Task: estimate the r²SCAN with spin–orbit coupling + Boltzmann transport with a constant mean free path result for BaRh2P2 (I4/mmm) (geometry optimized at the r²SCAN level) (remark: not checked against measurements).
Answer: transverse orbital magnetoresistance Δρ/ρ (averaged over three axes, with field times mean free path at 100 T nm) 0.76 %, transverse orbital magnetoresistance Δρ/ρ (averaged over three axes, with field times mean free path at 1000 T nm) 31 %, longitudinal orbital magnetoresistance Δρ/ρ (averaged over three axes, with field times mean free path at 100 T nm) 0.32 % and longitudinal orbital magnetoresistance Δρ/ρ (averaged over three axes, with field times mean free path at 1000 T nm) 12 %

Q: What does LAK + Boltzmann transport with a constant mean free path give for Ni5Ga3Sn2 (Cmcm) (r2SCAN-relaxed structure, a < c < b) (remark: not checked against measurements)?
A: The transverse orbital magnetoresistance Δρ/ρ (averaged over three axes, with field times mean free path at 100 T nm) is 2.9 %, the transverse orbital magnetoresistance Δρ/ρ (averaged over three axes, with field times mean free path at 1000 T nm) is 58 %, the longitudinal orbital magnetoresistance Δρ/ρ (averaged over three axes, with field times mean free path at 100 T nm) is 1.5 % and the longitudinal orbital magnetoresistance Δρ/ρ (averaged over three axes, with field times mean free path at 1000 T nm) is 21 %.